InGaZnO$_4$ quenched into the amorphous state at 270 K ps⁻¹, 24 Zn atoms, defect-free, quenched sample 5 by DFT-r2SCAN (remark: such values missed their lab check; a learned potential made the glass) → mean size of the quadrupole coupling C_Q of ⁶⁷Zn (over all) 22.4 MHz, mean size of the quadrupole coupling C_Q of ⁶⁷Zn (over the 21 bonded to 4 O) 22.4 MHz, mean size of the quadrupole coupling C_Q of ⁶⁷Zn (over the 3 bonded to 5 O) 22.8 MHz
aqueous [In(C2H8N2)2(H2O)2]³⁺, octahedral, singlet, ligand bound by 4 amine N; ligand, in any protonation state: ethylenediamine by B3LYP-D4/C-PCM with no outer waters → highest harmonic wavenumber 3806 cm-1
otherwise H-terminated Si$_{0.5}$Ge$_{0.5}$(001)-(2×1), coherently strained to Si (−2.0% strain), reaction Si2H6(g) → SiH3* + SiH3* (dissociative adsorption) at the two atoms of one dimer (bare Si and bare Si), 2.36 nm² cell by transition-state theory on r²SCAN+rVV10 (remark: this method missed its lab check on barriers; a lower path may exist; one random arrangement of the alloy) → log10 of the rate constant of crossing the barrier in s⁻¹ (from the adsorbed state, 800 °C) 9.5, log10 of the rate constant of crossing the barrier in s⁻¹ (from the adsorbed state, 1000 °C) 9.9
gas-phase reaction MgCp(iBu) → MgCp + iBu by PBE0-D3(BJ) (remark: not checked against measurements) → bond dissociation enthalpy at 298 K 239.6 kJ/mol, reaction entropy at 298 K and 1 bar 167 J/(mol K)
dissociation of adsorbed Ta(NH)Br$_2$ to adsorbed TaBr$_2$ and NH on N-terminated ε-TaN(10$\bar{1}$1) by harmonic transition-state theory on RPBE//rev-vdW-DF2 (remark: the saddle has no imaginary mode on a rigid slab) → log10 of the forward rate constant in s⁻¹ (200 °C) 1.3, log10 of the forward rate constant in s⁻¹ (300 °C) 3.2, log10 of the forward rate constant in s⁻¹ (400 °C) 4.6, log10 of the backward rate constant in s⁻¹ (300 °C, per site at unit coverages) 7.4
the aqueous cleavage of the Si-N bond of Si(NH2)2F-N(SiH3)2 (a cluster model of silicon nitride) by water, 3 further explicit waters, in pure water, associative path by ωB97M-V/SMD//B3LYP-D4 (remark: this method missed its lab check; the change with temperature is unreliable; probably overstates the barrier, as another protonated group would leave first; ωB97M-V's Si-N barriers are far below those from measured etch rates) → Gibbs energy barrier at 80 °C (largest rise from the reactants or any minimum reached first) 79.6 kJ/mol, log10 of the Eyring rate per bond in s⁻¹ (80 °C, in pure water) 1.1, Gibbs energy barrier at 160 °C (largest rise from the reactants or any minimum reached first) 98.1 kJ/mol, log10 of the Eyring rate per bond in s⁻¹ (160 °C, in pure water) 1.1
monoclinic Hf$_{0.5}$Zr$_{0.5}$O$_2$, space group P21/c, clamped to the polar phase's (011) plane at +1% biaxial strain, in its own lowest orientation, one quasi-random Hf16Zr16O64 cell by DFT-r2SCAN (remark: not checked against measurements) → mean static permittivity (at fixed strain) 20.5, static permittivity normal to the film (at fixed strain, with its long axis in the film's plane and its twofold axis at about 45° to the film's normal) 22.7, mean optical permittivity 4.75, lowest principal static permittivity (at fixed strain) 15.3, middle principal static permittivity (at fixed strain) 22.7, highest principal static permittivity (at fixed strain) 23.5
a-SiO$_2$ functionalized with OH at 4.1 groups/nm², N atom (in C10H31N5Ta; bonded to 2 C and Ta; one of 4 alike) of reacted Ta(NMe2)5 (turned into C10H31N5Ta (with H from the slab, on O)), coverage 0.69 per nm² by r²SCAN on r²SCAN+rVV10 geometries (remark: one small patch, and a learned potential made the glass; the surface is metastable, as it has a lower form; other products may be lower) → Bader charge of N (ground state) -1.24 e, Bader charge of N (with the core hole, counting its charge) -1.18 e, adsorbate's gain of Bader electrons with the core hole (which overstates the charge transfer) 0.09, range of the initial-state N 1s shifts over the like atoms (highest less lowest) 0.34 eV
tetragonal CaNi$_2$Si$_2$ (space group I4/mmm), r2SCAN structure by PBEsol + Boltzmann transport with a constant mean free path (remark: the same calculation in r2SCAN missed its lab check) → ordinary weak-field Hall coefficient at 295 K (negative if electron-like) (field along a) 0.183 ×10⁻¹⁰ m³/C, ordinary weak-field Hall coefficient at 295 K (negative if electron-like) (field along c) 0.973 ×10⁻¹⁰ m³/C, ordinary weak-field Hall coefficient at 295 K (negative if electron-like) (averaged over directions) 0.446 ×10⁻¹⁰ m³/C
bare TiN(100), surface Ti atom (bonded to 5 N, and to O of the adsorbate; 0.2 Å above the adsorbate-free surface's top heavy atom) beside the adsorbed product of the step MoO2Cl2 → MoO2Cl* + Cl*, coverage 0.86 per nm² by RPBE ΔSCF on r²SCAN+rVV10 geometries (remark: its lab check passed, but had no case like this; its calibration, in a metal, may not carry over; the product may have lower forms) → core-level Ti 2p3/2 binding energy (from the Fermi level, calibrated to one measured line) 455.31 eV
ZrSiO4 (space group I41/amd), interstitial H, charge +1, atom: O with 1 H at 1.00 Å, 1 Si at 1.71 Å and 2 Zr at 2.32 to 2.49 Å, 1.0 Å from the defect by HSE06 ΔSCF on r²SCAN geometries (remark: such values missed their lab check) → core-level O 1s binding-energy shift (relative to the perfect crystal) 2.84 eV
amorphous HfO$_2$ sandwiched between Ti$_3$AlC(001) electrodes, Ti atom (bonded to 1 O at 2.00 Å, 1 C at 2.09 Å and 4 Al at 2.74 to 3.05 Å; in the electrode's outer plane) in a stack by DFT-r2SCAN (remark: one small model of the interface; the stack's own moments are left out) → Bader charge of Ti (ground state) 1.12 e